We ran r2SCAN+U on a chemically disordered alloy of LuNi₀.₅Mn₀.₅O₃ (space group #62) and found that its volume is 10.6 Å³/atom.